Computed values

With rev-vdW-DF2 on r2SCAN+rVV10 geometries, we obtain for one N2 molecule in amorphous SiBCN with 8 at.% H (Si28B24N54C8H10 model) (one simulation cell's bottleneck, Si8B3N11 ring, centered 1.91 Å from the closest atom of the pristine glass, closest contact N···H = 2.21 Å) (remark: not checked against measurements; the glass is a bond-switching model; for the intact gas, which may also react with the glass; counted from a lower form of the glass) a barrier to diffusion (highest point of the easiest path through the glass, relative to the lowest site) of 1.61 eV.